{"formula": "PbCd₂HgSe₄", "sg": "I4̄2m, no. 121", "xc": "LDA", "remark": "doubtful: it includes the strain energy of another functional's geometry", "energy of mixing from PbCd3Se4 and PbHg3Se4 in the I-42m structure [meV/atom]": 1.210}